First-principles data

[DFT-PBE] PtAl (Pm-3m), using the NiAl cell parameters: DOS within ~0.2 eV of EF = 0.301 states/eV per atom, Fermi velocity averaged over the Fermi surface = 10.36 10⁵ m/s
[DFT (r2SCAN)] SnCdTe2, isolated sheet (remark: doubtful): conduction band minimum below the vacuum level = 3.98 eV